Simulation summary

Task: estimate the rMS-RPBEl result for the Fe2Al (100) surface [I4/mmm] (slab thickness = 7.2 Å).
Answer: electronic density of states near the Fermi level (within about 0.2 eV) 0.535 states/eV per atom, spin polarization around the Fermi energy -24.58 % and highest spin moment of any atom 2.835 μB

Task: estimate the N12 result for the Ti5Pd3 (110) surface [P4/mmm] (slab thickness = 10.2 Å).
Answer: electronic density of states near the Fermi level (within about 0.2 eV) 1.203 states/eV per atom

Q: What does BLYP give for Ni7In3 [C2/m] (remark: doubtful: the average over energy may be far from the value at the Fermi level itself, and can even change the other way)?
A: The electronic density of states near the Fermi level (within about 0.2 eV) is 0.714 states/eV per atom.

Q: What does DFT (PBEsol) give for Ba3Sr [Cmcm]?
A: The electronic density of states near the Fermi level (within about 0.2 eV) is 1.196 states/eV per atom.

Task: estimate the DFT (PBEsol) result for the YZrSe3 (010) surface [P21/m] (slab thickness = 5.7 Å).
Answer: electronic density of states near the Fermi level (within about 0.2 eV) 0.606 states/eV per atom

Q: What does r2SCAN+SOC give for the AuCu2InSn4 (11-20) surface [P-3m1] (slab thickness = 10.8 Å)?
A: The electronic density of states near the Fermi level (within about 0.2 eV) is 0.407 states/eV per atom.

Q: What does DFT (PBEsol) give for the HfNbSn (001) surface [I4/mmm] (slab thickness = 7.6 Å)?
A: The electronic density of states near the Fermi level (within about 0.2 eV) is 0.611 states/eV per atom.

Task: estimate the DFT (r2SCAN) result for a (110)-oriented film of MnFeAl2 (around 8 angstroms thick, outermost iron swapped out for ruthenium) (remark: doubtful).
Answer: electronic density of states near the Fermi level (within about 0.2 eV) 0.449 states/eV per atom, spin polarization around the Fermi energy 0.19 % and highest spin moment of any atom 3.512 μB

Q: What does DFT (r2SCAN) give for the NiCo2Se4 (010) surface [C2/m] (slab thickness = 8.9 Å)?
A: The electronic density of states near the Fermi level (within about 0.2 eV) is 0.602 states/eV per atom.

Q: What does DFT (PBEsol) give for the HfIr2In (100) surface [I4/mmm] (slab thickness = 6.4 Å)?
A: The electronic density of states near the Fermi level (within about 0.2 eV) is 0.780 states/eV per atom.

Q: What does hybrid DFT (HSE06) give for Rh2Zn [I4/mmm]?
A: The electronic density of states near the Fermi level (within about 0.2 eV) is 0.639 states/eV per atom and the ⟨v_F⟩ is 4.810 10⁵ m/s.

Q: What does PBEsol+SOC give for the Co4Ni (001) surface [C2/m] (slab thickness = 10.5 Å)?
A: The electronic density of states near the Fermi level (within about 0.2 eV) is 1.281 states/eV per atom, the highest spin moment of any atom is 1.834 μB and the maximum absolute m_orb over all atomic sites is 0.124 μB.

Task: estimate the BEEF-vdW result for the BaIr2Sn2 (100) surface [I4/mmm] (slab thickness = 4.4 Å).
Answer: electronic density of states near the Fermi level (within about 0.2 eV) 0.757 states/eV per atom

Task: estimate the r2SCAN+D3(BJ)-ATM result for the Sc4Zr5 (110) surface [I4/mmm] (slab thickness = 20.2 Å).
Answer: electronic density of states near the Fermi level (within about 0.2 eV) 1.376 states/eV per atom

Task: estimate the hybrid DFT (HSE06) result for ZrCuGa [F-43m].
Answer: electronic density of states near the Fermi level (within about 0.2 eV) 0.073 states/eV per atom

Task: estimate the hybrid DFT (HSE06) result for RuCuAl3 [I4mm].
Answer: electronic density of states near the Fermi level (within about 0.2 eV) 0.171 states/eV per atom

Q: What does WC give for the Au5Cu (10-10) surface [P-62m] (slab thickness = 8.5 Å) (remark: doubtful)?
A: The electronic density of states near the Fermi level (within about 0.2 eV) is 0.301 states/eV per atom.

Q: What does DFT (LDA) give for CaZnGe [P-6m2]?
A: The electronic density of states near the Fermi level (within about 0.2 eV) is 0.262 states/eV per atom.

Q: What does DFT (r2SCAN) give for the (101) surface of Sr4IrAu [P4/mmm] (16.9 Å film)?
A: The electronic density of states near the Fermi level (within about 0.2 eV) is 0.399 states/eV per atom.

Task: estimate the DFT (LDA) result for the MgScRhZn (110) surface [F-43m] (slab thickness = 4.5 Å).
Answer: electronic density of states near the Fermi level (within about 0.2 eV) 0.984 states/eV per atom

Q: What does DFT (PBEsol) give for Y5InTe4 [I4/m]?
A: The electronic density of states near the Fermi level (within about 0.2 eV) is 0.418 states/eV per atom, the G_H is 32.77 GPa, the Young's modulus E in the Hill approximation is 83.92 GPa, the stiffness matrix element C11 is 138.7 GPa, the stiffness matrix element C12 is 34.69 GPa and the stiffness matrix element C13 is 14.56 GPa.

Task: estimate the hybrid DFT (HSE06) result for the (001) surface of Au6AgIn3 [P21/m] (10.1 Å film).
Answer: electronic density of states near the Fermi level (within about 0.2 eV) 0.258 states/eV per atom

Q: What does rev-vdW-DF2+SOC give for the Ta4Cr (100) surface [I4/m] (slab thickness = 3.6 Å)?
A: The electronic density of states near the Fermi level (within about 0.2 eV) is 1.060 states/eV per atom, the highest spin moment of any atom is 3.370 μB and the maximum absolute m_orb over all atomic sites is 0.090 μB.

Task: estimate the DFT (PBEsol) result for the (111) surface of PuRh3 [Pm-3m] (4.5 Å film).
Answer: electronic density of states near the Fermi level (within about 0.2 eV) 4.051 states/eV per atom